Simulation summary

| Crystal | Case | Theory | Remark | Result |
|---|---|---|---|---|
| transition state 2 of the In(OH)F(H2O)-NHIn(OH)2(H2O) + HF2⁻ reaction in aqueous solution (In–N scission, cluster model of InN) | 3 further explicit waters, etchant at 1 mol/L, a path on which the metal first binds the new group; at this point: In-F forms | B3LYP-D4/C-PCM | - | interatomic distance r(In-N) for the bond to the departing group 2.198 angstrom; magnitude of the unstable-mode frequency 71 cm-1; indium–fluorine separation along the forming bond 2.973 angstrom; angle between the forming bond and the leaving-group bond 74 degrees |
| gaseous In(NHMe)3 | name: tris(methylamido)indium | ωB97X-D3(BJ) | - | center-to-ligand In-N separation 2.010 angstrom; N–In–N angle 120 degrees |
| gaseous In(NEtMe)2⁺ | singlet, cation of: bis(ethylmethylamido)indium | ωB97X-D3(BJ) | the ion is at best metastable | center-to-ligand In-N separation 1.928 angstrom; N–In–N angle 178 degrees |
| gaseous In(NCO)2⁻ | singlet, anion of: bis(isocyanato)indium | ωB97X-D3(BJ) | - | center-to-ligand In-N separation 2.225 angstrom; N–In–N angle 92 degrees |
| gaseous In(NMe2)⁺ | doublet, cation of: (dimethylamido)indium | ωB97X-D3(BJ) | - | In–N distance 2.412 angstrom |
| second transition state of In-N bond breaking during aqueous etching of InN with H3PO4 (modeled by the InCl2(H2O)-NH2 cluster) | 3 further explicit waters, etchant at 1 mol/L, a path on which the metal first binds the new group; at this point: In-N breaks | B3LYP-D4/C-PCM | - | interatomic distance r(In-N) for the bond to the departing group 3.052 angstrom; magnitude of the unstable-mode frequency 146 cm-1 |
| second transition state of In-N bond breaking during aqueous etching of InN with HF (modeled by the InCl2(H2O)-NH2 cluster) | 3 further explicit waters, etchant at 1 mol/L, a path on which the metal first binds the new group; at this point: In-N breaks | B3LYP-D4/C-PCM | - | interatomic distance r(In-N) for the bond to the departing group 3.038 angstrom; magnitude of the unstable-mode frequency 146 cm-1 |
| gaseous In(NHMe) | name: (methylamido)indium | ωB97X-D3(BJ) | - | In–N distance 2.069 angstrom |
| the second transition state in the aqueous cleavage of the In-N bond of [In(OH)3-NH2]⁻ (a cluster model of InN in an alkali) by F⁻ | 3 further explicit waters, etchant at 1 mol/L, a path on which the metal first binds the new group; at this point: In-N breaks | B3LYP-D4/C-PCM | continuum solvation is poor at so high a charge | interatomic distance r(In-N) for the bond to the departing group 2.835 angstrom; magnitude of the unstable-mode frequency 123 cm-1 |
| gaseous In(NCO)3⁻ | doublet, anion of: tris(isocyanato)indium | ωB97X-D3(BJ) | - | center-to-ligand In-N separation 2.115 angstrom; N–In–N angle 104 degrees |
| second intermediate in the aqueous cleavage of the In-N bond of [In(OH)3-NH2]⁻ (a cluster model of InN in an alkali) by HF2⁻ | 3 further explicit waters, etchant at 1 mol/L, a path on which the metal first binds the new group; at this point: with the bond whole and a new group other than water on the metal | B3LYP-D4/C-PCM | continuum solvation is poor at so high a charge | interatomic distance r(In-N) for the bond to the departing group 2.311 angstrom |
| gaseous In(hmds) | name: (bis(trimethylsilyl)amido)indium | ωB97X-D3(BJ) | - | In–N distance 2.109 angstrom |